DFT results

crystal; symmetry; case; functional; remark; result
α-cristobalite SiO2(101) with 4.9 single silanols per nm²; -; "reaction O-SiMe(NMe2)2* + H2O → O-SiMe(NMe2)(OH)* + HNMe2 (co-reactant's ligand exchange; following O-H* + SiMe(NMe2)3 → O-SiMe(NMe2)2* + HNMe2; the grafted Si is bonded to one O of the surface), 1.63 nm² cell"; HSE06-D3(BJ)//r2SCAN+rVV10 with a ωB97M-V cluster correction; "not checked against measurements; includes a rearrangement after desorption; the by-product is still bonded"; desorption energy E_des of the gaseous product -0.36 eV
HfO2(-111) (monoclinic, hydroxylated, 2.3 terminal OH nm⁻² + 2.3 bridging OH nm⁻²); -; "O atom (in C8H18HfO2; bonded to C and Hf) of the adsorbed product of the step O-H* + O-Hf(OtBu)3* → (O)2Hf(OtBu)2* + tBuOH (earlier: Hf(OtBu)4 binds at O-H and loses OtBu as tBuOH), 0.76 nm⁻² coverage"; r2SCAN ΔSCF on r2SCAN+rVV10 geometries; "not checked against measurements; the product may have lower forms"; "core-level O 1s binding-energy shift (relative to O bonded to C and Hf in gaseous Hf(OtBu)4) -0.17 eV; initial-state part of the O 1s shift (relative to O bonded to C and Hf in gaseous Hf(OtBu)4) 0.74 eV; final-state (screening) part of the O 1s shift (relative to O bonded to C and Hf in gaseous Hf(OtBu)4) -0.91 eV"
amorphous indium gallium oxide with an atomic In:Ga ratio of 1:2; -; "O atom (bonded to 2 In and 2 Ga; 3.11 Å from the defect) at an O vacancy holding two H (charge 0; as two H on metals; the missing O was bonded to 2 In and 1 Ga; nearest metals Ga at 1.9 Å, Ga at 2.7 Å, In at 2.9 Å, Ga at 3.2 Å and In at 3.3 Å)"; DFT (r2SCAN); "not checked against measurements; a learned potential made the glass; with the core hole its sign may differ"; "initial-state O 1s core-level binding energy shift relative to the O average in the defect-free film -0.29 eV; ΔEB(O 1s, initial state) with respect to the same site in the defect-free cell -0.26 eV"
the reaction HCHO* → HCO* + H* on Ru(0001) precovered with 0.6 cymene per nm²; -; 1.59 nm² cell, cymene: p-cymene; optB88-vdW//rev-vdW-DF2; "not checked against measurements; an adsorbed state may be short-lived"; reaction energy at infinite separation of the adsorbed species -0.21 eV
4H-carborundum; -; Cl on the C site, 4H, 1×10²⁰ cm⁻³ neutral defects on hexagonal carbon sites, each with 1 unpaired electron, isotropic average; PBEsol (partly with r2SCAN force constants) + T-matrix and Boltzmann transport; "the same calculation in r2SCAN missed its lab check; leaves out scattering by the defect's spin or reorientation; from a small supercell, whose images affect the defect strongly"; "reduction in lattice thermal conductivity at 300 K 55 %; increase in thermal resistivity at 300 K 2.9 m K/kW"
Pd replacing one Ni atom at a depth of 4.4 Å in Ni-terminated δ-Ni2Si(100); -; cell edges b₀ < a₀ < c₀; rev-vdW-DF2; "this method missed its lab check on pure metals; the clean slab may be magnetic"; formation energy of substitutional Pd on the Ni site, referenced to solid Pd and ferromagnetic solid Ni 0.05 eV
WS2; P63/mmc; 2H polytype, in tension along [2-1-10], other stresses relaxed; optB88-vdW; -; "true tensile stress at 1% strain 2.11 GPa; true tensile stress at 2.5% strain 4.94 GPa; true tensile stress at 5% strain 8.96 GPa; true tensile stress at 7.5% strain 12.1 GPa; true tensile stress at 10% strain 14.6 GPa; true tensile stress at 12.5% strain 16.5 GPa"
anatase TiO2/GeO2 (001) superlattice; -; period of 5 and 1 cation planes, stress-free, I-4m2, ideal anatase frame with a ≤ b, single domain, 0 K, clamped cell; r2SCAN+rVV10 with PBEsol's Born charges and ε∞; this method missed its lab check; "relative permittivity perpendicular to the layers, evaluated between ±1 MV/cm 20.0; electric-field-induced polarisation along the stacking direction at 1 MV/cm 1.68 μC/cm²; stored energy density at an out-of-plane field of 1 MV/cm 0.84 J/cm³"